r2SCAN+rVV10 gives P4/mmm K2PtCl4(100) on P-3m1 Ge2As2Te5(0001) a work of separation of 0.177 J/m², a shortest distance across of 3.44 Å and an interface dipole of -0.789 eV.